Calculated properties

Task: estimate the r2SCAN result for WMoC (P31m).
Answer: mass per unit volume 12.97 g/cc, energy relative to the most stable decomposition products 66 meV/atom, cohesive energy 7.13 eV atom⁻¹ and density of states at the Fermi level 0.58 per eV per atom

Task: estimate the r2SCAN+rVV10 result for orthorhombic AgHgSBr (No. 51).
Answer: formation energy -0.4 eV atom⁻¹

Task: estimate the r2SCAN result for orthorhombic K2CuSe2 (No. 25) (NM calculation).
Answer: mass per unit volume 3.50 g/cc and cohesive energy 3.02 eV atom⁻¹

Q: What does PBE give for monoclinic caesium chromium triiodide (No. 15)?
A: The mass per unit volume is 4.44 g/cc, the energy relative to the most stable decomposition products is 58 meV/atom and the cohesive energy is 2.57 eV atom⁻¹.

Task: estimate the r2SCAN result for orthorhombic VOsSi (No. 62) (NM calculation).
Answer: modulus of rigidity (G) 83 GPa and modulus of elasticity 223 GPa

Q: What does PBE give for tetragonal ScTi2NbZn2 (No. 123)?
A: The formation energy is -0.2 eV atom⁻¹.

Task: estimate the r2SCAN result for triclinic BeBCN3 (No. 1).
Answer: mass per unit volume 2.19 g/cc, energy relative to the most stable decomposition products -11 meV/atom and cohesive energy 6.20 eV atom⁻¹

Task: estimate the r2SCAN result for rhombohedral LiTi2V2O6 (No. 148).
Answer: volume 10 Å^3/atom